At the LAK on r²SCAN geometries level, a Ga atom (bonded to 5 O at 1.85 to 2.12 Å) in a-InGaZnO4 obtained at a quenching rate of 270 K ps⁻¹ (defect-free, melt-quenched sample 8) (remark: such values missed their lab check; a learned potential made the glass) shows a C_Q(⁷¹Ga) of -29.7 MHz.